Calculated properties

Q: What does HSEsol give for Bi3AsSe6 in R3m?
A: The computed E_gap is 0.49 eV.

Q: What does LDA give for CaSnF6 in Fm-3m (remark: without LO-TO splitting)?
A: The highest Γ-point phonon frequency is 636 cm-1.